DFT results

ZrLuSbO6 (space group P312), in the unit cell of LaZrSbO6 by M06-SX → calculated electronic band gap 4.88 eV
MoNbN2 (space group R-3m), under 6 GPa pressure by optB88-vdW → electronic density of states near the Fermi level (within about 0.2 eV) 0.684 states/eV per atom, mean carrier speed at the Fermi energy 5.116 10⁵ m/s